First-principles data

When the (20-1) surface of Gd3CoNi (space group C2/m) (ending in Gd over Gd and Co) is calculated with DFT-r2SCAN, the E_vac − E_F is 2.64 eV. When Ga3Ti2 (121) (space group No. 83) (Ga3Ti2-terminated, with Ga3Ti2 beneath) is calculated with DFT-r2SCAN, the E_vac − E_F is 4.37 eV. We ran DFT-r2SCAN on PdNi7Si8 (010) (space group No. 2) (Ni-terminated, with Si, Si, Ni, Si and Ni beneath) and found that its E_vac − E_F is 4.70 eV. When the (01-12) surface of Y8Ge3AsTe4 (space group R-3m) (ending in 2 Y over GeAsTe2) is calculated with r²SCAN+rVV10, the E_vac − E_F is 3.43 eV.